HSE06 on r2SCAN geometries gives a Ga atom (bonded to 4 O; 2.37 Å from the defect) at interstitial H (charge -1; as a hydroxyl; nearest metals Ga at 2.4 Å, Zn at 2.7 Å, In at 2.7 Å, In at 2.9 Å and Ga at 2.9 Å) in reduced-density amorphous InGaZnO$_4$ (ρ = 4.75 g cm⁻³) (remark: such values missed their lab check; a learned potential made the glass; it may ionize in a larger cell; metals trap two of the electrons, and in HSE06 such forms are almost never as stable as charge +1) a quadrupole coupling C_Q of ⁷¹Ga of -14.0 MHz.